Computed values

compound & symmetry & case & theory & principal ¹⁷O hyperfine value (smallest in size) [MHz] & principal ¹⁷O hyperfine value (middle in size) [MHz] & principal ¹⁷O hyperfine value (largest in size) [MHz] & core-polarization part of the isotropic ¹⁷O hyperfine coupling [MHz] \\
\hline
monoclinic HfO2 & #14 & Mg(Hf)-Ta(Hf) associate, charge -2, spin 1/2, about C1 symmetry, nucleus: O with 1 Hf at 1.97 Å, 1 Ta at 1.99 Å and 1 Mg at 2.15 Å, 1.99 Å from the atom with the most spin & HSE06 & -2.37 & 8.56 & 9.43 & 0.86 \\